MACE-MPA-0 (machine-learned potential) run on CaCu5-type Pt5Sr finished: formation energy = -0.55 eV atom⁻¹